First-principles data

Calculations on a (010)-oriented surface of GeSiN2O (space group #9) (film thickness 5.6 Å) with SevenNet-l3i5 (machine-learned potential) yield a surface energy of 1.8 J/m2. Calculations on a (111)-oriented surface of fluorite-type PbF2 (film thickness 3.5 Å) with PET-MAD-S 1.6 (machine-learned potential) yield a surface energy of 0.4 J/m2. With PBE0@PBE, we obtain for a (010)-oriented surface of Al2GaP2As (space group #44) (film thickness 3.9 Å) a computed smallest direct gap of 3.522 eV. With PBEsol, we obtain for the neutral Pt_Ag defect in PtAg3 (space group #221) (32-atom supercell) a mean outward shift of the defect site's first shell of neighbours of -0.015 Å and a largest shift of a host atom of 0.039 Å. With PBE, we obtain for the neutral Li_i defect in LiFeAs (space group #129) (24-atom supercell) (remark: doubtful) a density of states within about 0.4 eV of the Fermi level of 0.578 states/eV per atom, a spin polarisation near the Fermi level of -16.17 %, a net spin moment of the cell of 2.715 μB and a largest spin moment on one atom of 1.624 μB. With vdW-DF-C09, we obtain for hexagonal NiS a density of states within about 0.2 eV of the Fermi level of 0.640 states/eV per atom. With PET-OMAD-S (machine-learned potential), we obtain for Zr substituting for Nb in NbMo3N4 (space group P-6m2) (1 in 4) a substitution energy of -0.5 eV. Calculations on ordered Si0.5Ge0.5O2 (space group #115) with rev-vdW-DF2 yield a volume of 11 Å³/atom.